{"compound": "AcKS2", "space_group": "P4/mmm", "method": "HSE06", "calculated least direct gap [eV]": 1.65, "calculated band gap with spin-orbit coupling [eV]": 1.35}
{"compound": "HoGeF7", "space_group": "P21/c", "method": "r2SCAN0", "remark": "4f levels left out", "calculated least direct gap [eV]": 10.31}